Simulation summary

As6S5 (space group P1) (NM calculation) was studied in r2SCAN+rVV10, where its heat of formation equals -0.13 eV atom⁻¹.
Ti4SnC3 (space group P63/mmc) was studied in r²SCAN, where its heat of formation equals -0.91 eV atom⁻¹.
CdCs3Cu3Mg2Te6 (space group F222) was studied in HSEsol, where its heat of formation equals -0.84 eV atom⁻¹.
Within rev-vdW-DF2, ordered SrSmGa0.75Al0.25O4 (space group Cm) is found to have a heat of formation of -2.99 eV atom⁻¹.